First-principles data

Ba3TiS5 [I4/mcm, #140] by r2SCAN+rVV10 => density 4.19 g/cm³, energy above competing phases -13 meV/atom, cohesive energy 5.22 eV/atom
thallous fluoride-I by r2SCAN+rVV10 => density 8.66 g/cm³, energy above competing phases 19 meV/atom, cohesive energy 3.49 eV/atom; vs measured: TlF (Pbcm): density 8.36 g/cm³ (293 K), cohesive energy 582 kJ/mol (heats of formation)
Nb4ReOs3 [Im-3m, #229] by PBE0 => density 14.79 g/cm³
lithium metaaluminate [P4/nmm, #129] by DFT (r2SCAN) => density 2.68 g/cm³, energy above competing phases 140 meV/atom, cohesive energy 5.54 eV/atom; vs measured: LiAlO2 (phase not stated): density 2.55 g/cm³
YBiCu2S4 [P3m1] by DFT (PBEsol) => density 5.68 g/cm³
SrVO3F [Pnma, #62] by DFT (r2SCAN) => density 4.22 g/cm³, energy above competing phases -4 meV/atom, cohesive energy 5.82 eV/atom
alpha-gold monoselenide by r2SCAN+rVV10 => density 9.75 g/cm³, energy above competing phases -54 meV/atom, cohesive energy 3.34 eV/atom, states at Fermi level 0.10 per eV per atom
Chevrel-phase KMo6S8 by DFT (r2SCAN) => density 4.89 g/cm³, cohesive energy 4.79 eV/atom, states at Fermi level 0.524 per eV per atom
KGeCl2F [P21/m, #11] by r2SCAN+rVV10 => density 2.49 g/cm³, energy above competing phases 66 meV/atom, cohesive energy 3.58 eV/atom
Heusler Ru2TaGa [Fm-3m] by r2SCAN+rVV10 => density 13.03 g/cm³, cohesive energy 6.85 eV/atom, states at Fermi level 0.017 per eV per atom
SnI2Cl6 [P-1, #2] by optB86b-vdW => density 3.52 g/cm³, energy above competing phases 40 meV/atom
CaMg2As2 [P-3m1, #164] by DFT (r2SCAN) => density 3.40 g/cm³, energy above competing phases -107 meV/atom, cohesive energy 3.39 eV/atom; vs measured: density 3.4 g/cm³ (Al2CaSi2 type, X-ray density)
Ca2Pd2Sn [Fdd2, #43] by DFT (r2SCAN) => density 5.90 g/cm³, energy above competing phases -5 meV/atom, cohesive energy 3.94 eV/atom, states at Fermi level 0.204 per eV per atom
TaVN2 [P-6, #174] by DFT (r2SCAN) => density 10.32 g/cm³, energy above competing phases 80 meV/atom, cohesive energy 6.83 eV/atom, states at Fermi level 0.13 per eV per atom
PbIn2Te4 [R-3m] by r2SCAN+rVV10 => density 6.98 g/cm³, energy above competing phases 55 meV/atom, cohesive energy 3.02 eV/atom, states at Fermi level 0.08 per eV per atom
CaGaF5 [C2/c, #15] by r2SCAN+rVV10 => density 3.52 g/cm³, energy above competing phases 9 meV/atom, cohesive energy 4.89 eV/atom
K3Ta2AsS11 [Cc, #9] by r2SCAN+rVV10 => density 3.64 g/cm³, energy above competing phases -16 meV/atom, cohesive energy 4.30 eV/atom
PtGeSe [P213, #198] by DFT (r2SCAN) => density 10.34 g/cm³, energy above competing phases 22 meV/atom, cohesive energy 4.62 eV/atom; vs measured: PtGeSe (Pca21): density 10.57 g/cm³ (X-ray density)
KHoS2 [R-3m] by r2SCAN+rVV10 => density 4.43 g/cm³, energy above competing phases -215 meV/atom
CsKNb2O6 [R3m, #160] by DFT (r2SCAN) => density 5.33 g/cm³, energy above competing phases 114 meV/atom, cohesive energy 5.77 eV/atom
SnBi [Fm-3m, #225] by r2SCAN+rVV10 => density 8.81 g/cm³, cohesive energy 2.94 eV/atom, states at Fermi level 0.447 per eV per atom
KI3O8 [P-421m, #113] by DFT (r2SCAN) => density 4.17 g/cm³, energy above competing phases 86 meV/atom, cohesive energy 2.75 eV/atom
Ba2CeTiO6 [C2/m, #12] by DFT (r2SCAN) => density 6.23 g/cm³, energy above competing phases 12 meV/atom, cohesive energy 6.38 eV/atom
Na2MgPdH6 [Fm-3m, #225] by DFT (PBEsol) => density 2.91 g/cm³, states at Fermi level 0.15 per eV per atom
Zr5Rh3N [P63/mcm, #193] by DFT (r2SCAN) => density 8.42 g/cm³, energy above competing phases 64 meV/atom, cohesive energy 6.50 eV/atom, states at Fermi level 0.69 per eV per atom
LiZnSiPN4 [I-4, #82] by r2SCAN+rVV10 => density 4.02 g/cm³, cohesive energy 4.88 eV/atom
KRh2P2 [I4/mmm, #139] by r2SCAN+rVV10 => density 5.21 g/cm³, energy above competing phases -89 meV/atom, cohesive energy 4.76 eV/atom, states at Fermi level 0.26 per eV per atom
CaPd3Be [Pm-3m, #221] by DFT (r2SCAN) => density 7.58 g/cm³, cohesive energy 4.23 eV/atom, states at Fermi level 0.159 per eV per atom
Li3CuNb4O8 [P63/mmc, #194] by r2SCAN+rVV10 => density 6.23 g/cm³, energy above competing phases 133 meV/atom, cohesive energy 6.07 eV/atom
rhombohedral silver bismuth diselenide by DFT (r2SCAN) => density 7.93 g/cm³, cohesive energy 2.87 eV/atom; vs measured: AgBiSe2 (P-3m1): density 7.95 g/cm³ (300 K, X-ray density)
Li4InI5 [I4/m, #87] by r2SCAN+rVV10 => density 4.28 g/cm³, energy above competing phases 55 meV/atom, cohesive energy 2.78 eV/atom
NbSe [P-6m2] by DFT (r2SCAN) => density 8.00 g/cm³, energy above competing phases 230 meV/atom, cohesive energy 5.16 eV/atom, states at Fermi level 0.68 per eV per atom